formula & space group & functional & result \\
\hline
ordered Ta$_{2}$W$_{0.5}$Mo$_{2.5}$ & No. 123 & DFT-r2SCAN & electrons per atom (filled shells, Ta 5d) 3.9; band centre from the Fermi level (filled shells, Ta 5d) -2.14 eV; electrons per atom (filled shells, W 5d) 4.8; band centre from the Fermi level (filled shells, W 5d) -2.67 eV; electrons per atom (filled shells, Mo 4d) 5.3; band centre from the Fermi level (filled shells, Mo 4d) -2.17 eV \\
Ca$_{2}$FeVO$_{6}$ & No. 14 & r2SCAN+U & electrons per atom (filled shells, Fe 3d) 5.6; band centre from the valence band top (filled shells, Fe 3d) -5.57 eV; electrons per atom (filled shells, V 3d) 2.8; band centre from the valence band top (filled shells, V 3d) -3.83 eV; electrons per atom (filled shells, O 2p) 5.1; band centre from the valence band top (filled shells, O 2p) -2.43 eV \\
BiGeSbO$_{6}$ & No. 149 & DFT-r2SCAN & electrons per atom (filled shells, Bi 6s) 1.9; band centre from the valence band top (filled shells, Bi 6s) -8.41 eV; electrons per atom (filled shells, Bi 6p) 1.2; band centre from the valence band top (filled shells, Bi 6p) -4.29 eV; electrons per atom (filled shells, Ge 4s) 0.6; band centre from the valence band top (filled shells, Ge 4s) -8.15 eV \\
La4CoSn8 & Pmm2 & DFT-r2SCAN & electrons per atom (filled shells, Sn 5s) 1.4; band centre from the Fermi level (filled shells, Sn 5s) -7.00 eV; electrons per atom (filled shells, Sn 5p) 2.7; band centre from the Fermi level (filled shells, Sn 5p) -2.08 eV \\
Cu2InSeS2 & Cc & DFT-r2SCAN & electrons per atom (filled shells, Cu 3d) 9.6; band centre from the Fermi level (filled shells, Cu 3d) -2.20 eV; electrons per atom (filled shells, In 5s) 1.0; band centre from the Fermi level (filled shells, In 5s) -6.68 eV; electrons per atom (filled shells, In 5p) 1.5; electrons per atom (filled shells, Se 4p) 4.7 \\
CaGaSn & No. 194 & DFT-r2SCAN & electrons per atom (filled shells, Ga 4s) 1.2; band centre from the Fermi level (filled shells, Ga 4s) -7.15 eV; electrons per atom (filled shells, Ga 4p) 2.4; band centre from the Fermi level (filled shells, Ga 4p) -3.58 eV; electrons per atom (filled shells, Sn 5s) 1.4; band centre from the Fermi level (filled shells, Sn 5s) -7.93 eV \\
RhGeS$_{3}$ & No. 12 & r2SCAN+rVV10 & electrons per atom (filled shells, Rh 4d) 8.0; band centre from the valence band top (filled shells, Rh 4d) -2.57 eV; electrons per atom (filled shells, Ge 4s) 1.2; band centre from the valence band top (filled shells, Ge 4s) -11.02 eV; electrons per atom (filled shells, Ge 4p) 2.2; electrons per atom (filled shells, S 3p) 4.4 \\
La$_{3}$Rh$_{4}$Al$_{2}$ & No. 12 & DFT-r2SCAN & electrons per atom (filled shells, Al 3p) 1.9; band centre from the Fermi level (filled shells, Al 3p) -2.84 eV \\
Nb$_{4}$NiRh$_{4}$ & No. 139 & DFT-r2SCAN & electrons per atom (filled shells, Nb 4d) 4.1; band centre from the Fermi level (filled shells, Nb 4d) -2.83 eV; electrons per atom (filled shells, Ni 3d) 8.8; band centre from the Fermi level (filled shells, Ni 3d) -2.16 eV; electrons per atom (filled shells, Rh 4d) 8.2; band centre from the Fermi level (filled shells, Rh 4d) -3.42 eV \\
Li2CaCeS4 & P2/m & DFT-r2SCAN & electrons per atom (filled shells, Ce 5d) 2.2; electrons per atom (filled shells, Ce 4f) 1.0; band centre from the valence band top (filled shells, Ce 4f) -0.75 eV; electrons per atom (filled shells, S 3p) 4.9; band centre from the valence band top (filled shells, S 3p) -1.41 eV \\
ordered ScPtIn$_{1.5}$Al$_{0.5}$ & No. 8 & DFT-r2SCAN & electrons per atom (filled shells, Sc 3d) 1.7; band centre from the Fermi level (filled shells, Sc 3d) -1.96 eV; electrons per atom (filled shells, Pt 5d) 9.0; band centre from the Fermi level (filled shells, Pt 5d) -3.81 eV; electrons per atom (filled shells, In 5s) 1.1; band centre from the Fermi level (filled shells, In 5s) -6.25 eV \\
Na$_{3}$NpPu$_{2}$Se$_{6}$ & No. 12 & r2SCAN+rVV10 & electrons per atom (filled shells, Np 6d) 1.9; electrons per atom (filled shells, Np 5f) 4.2; band centre from the valence band top (filled shells, Np 5f) -0.62 eV; electrons per atom (filled shells, Pu 6d) 2.0; electrons per atom (filled shells, Pu 5f) 5.3; band centre from the valence band top (filled shells, Pu 5f) -1.01 eV \\
Hf4NbGa3 & I4/mcm & DFT-r2SCAN & electrons per atom (filled shells, Hf 5d) 3.0; band centre from the Fermi level (filled shells, Hf 5d) -1.78 eV; electrons per atom (filled shells, Nb 4d) 4.2; band centre from the Fermi level (filled shells, Nb 4d) -1.83 eV; electrons per atom (filled shells, Ga 4s) 1.1; band centre from the Fermi level (filled shells, Ga 4s) -6.81 eV \\
C$_{16}$H$_{32}$CoN$_{2}$O$_{16}$P$_{4}$ & No. 2 & r2SCAN+rVV10 & electrons per atom (filled shells, N 2p) 3.9; band centre from the valence band top (filled shells, N 2p) -8.75 eV; electrons per atom (filled shells, H 1s) 0.5; band centre from the valence band top (filled shells, H 1s) -6.81 eV; electrons per atom (filled shells, Co 3d) 7.2; band centre from the valence band top (filled shells, Co 3d) -1.80 eV \\
NH$_{4}$CuPO$_{4}$·H$_{2}$O & No. 31 & r2SCAN+U+rVV10 & electrons per atom (filled shells, N 2p) 4.2; band centre from the valence band top (filled shells, N 2p) -8.01 eV; electrons per atom (filled shells, H 1s) 0.4; band centre from the valence band top (filled shells, H 1s) -8.29 eV; electrons per atom (filled shells, Cu 3d) 9.2; band centre from the valence band top (filled shells, Cu 3d) -3.93 eV \\
RbCoCrTe3 & P21/m & r2SCAN+rVV10 & electrons per atom (filled shells, Rb 4p) 6.0; band centre from the Fermi level (filled shells, Rb 4p) -11.81 eV; electrons per atom (filled shells, Co 3d) 7.7; band centre from the Fermi level (filled shells, Co 3d) -2.75 eV; electrons per atom (filled shells, Cr 3d) 4.9; band centre from the Fermi level (filled shells, Cr 3d) -2.08 eV \\
AuRh$_{2}$Te$_{4}$ & No. 12 & DFT-r2SCAN & electrons per atom (filled shells, Te 5p) 4.1; band centre from the Fermi level (filled shells, Te 5p) -3.61 eV \\
Hf$_{4}$Ru$_{2}$In$_{5}$ & No. 10 & DFT-r2SCAN & electrons per atom (filled shells, In 5p) 2.2; band centre from the Fermi level (filled shells, In 5p) -3.00 eV \\
NaTlTe$_{2}$ & No. 187 & r2SCAN+rVV10 & electrons per atom (filled shells, Tl 6s) 1.9; band centre from the Fermi level (filled shells, Tl 6s) -5.19 eV; electrons per atom (filled shells, Tl 6p) 1.2; electrons per atom (filled shells, Te 5s) 1.8; band centre from the Fermi level (filled shells, Te 5s) -11.00 eV; electrons per atom (filled shells, Te 5p) 4.4 \\
CdFe$_{3}$(CO$_{3}$)$_{4}$ & No. 1 & r2SCAN+U & electrons per atom (filled shells, Cd 4d) 10; band centre from the valence band top (filled shells, Cd 4d) -8.10 eV; electrons per atom (filled shells, Fe 3d) 6.2; band centre from the valence band top (filled shells, Fe 3d) -3.26 eV; electrons per atom (filled shells, C 2p) 1.4; band centre from the valence band top (filled shells, C 2p) -7.82 eV \\
TlYSi$_{2}$O$_{6}$ & No. 15 & DFT-r2SCAN & electrons per atom (filled shells, Tl 6s) 1.8; band centre from the valence band top (filled shells, Tl 6s) -2.47 eV; electrons per atom (filled shells, Tl 6p) 0.5; band centre from the valence band top (filled shells, Tl 6p) -2.96 eV; electrons per atom (filled shells, Y 4d) 1.2; band centre from the valence band top (filled shells, Y 4d) -3.43 eV \\
Rb2LiGdCl6 & Fm-3m & r2SCAN+rVV10 & electrons per atom (filled shells, Rb 4p) 6.0; band centre from the valence band top (filled shells, Rb 4p) -8.65 eV; electrons per atom (filled shells, Gd 5d) 1.7; electrons per atom (filled shells, Gd 4f) 7.1; band centre from the valence band top (filled shells, Gd 4f) -2.80 eV; electrons per atom (filled shells, Cl 3p) 5.6 \\
Y$_{6}$Ni$_{2}$Ir & No. 71 & DFT-r2SCAN & electrons per atom (filled shells, Y 4d) 2.1; band centre from the Fermi level (filled shells, Y 4d) -1.62 eV; electrons per atom (filled shells, Ni 3d) 8.9; band centre from the Fermi level (filled shells, Ni 3d) -1.96 eV; electrons per atom (filled shells, Ir 5d) 8.1; band centre from the Fermi level (filled shells, Ir 5d) -2.46 eV \\
NaLaEuH$_{6}$ & No. 143 & DFT-r2SCAN & electrons per atom (filled shells, Eu 4f) 6.9; band centre from the valence band top (filled shells, Eu 4f) -0.10 eV; electrons per atom (filled shells, H 1s) 1.2; band centre from the valence band top (filled shells, H 1s) -4.00 eV \\